Ir5Co4 (space group I4/mmm, no. 139) by r2SCAN (remark: not the ground state) → net moment 1.00 μB per atom
MnAgCuAl (space group F-43m) by LDA → net moment 0.89 μB per atom
Co2Al3 (space group I4/mmm, no. 139), (001) slab, 14.1 Å film by v2-sregTM → net moment 0.25 μB per atom
IrRh2Co4 (space group C2/m, no. 12), (100) slab, 8.5 Å film by r2SCAN → net moment 1.45 μB per atom
Cr2TeO6, (001)-oriented film, about 9 Å thick, with S for the outermost O by PBEsol+SOC → net moment 0.44 μB per atom
Ti2Co (space group I4/mmm) by r2SCAN → net moment 0.18 μB per atom
Ti5Co4Cu (space group P4/mmm), (110) surface, 4.1 Å film by r2SCAN (remark: doubtful) → net moment 0.10 μB per atom
EuGa4 (space group I4/mmm, no. 139), (100) slab, 6.5 Å film by r2SCAN → net moment 1.41 μB per atom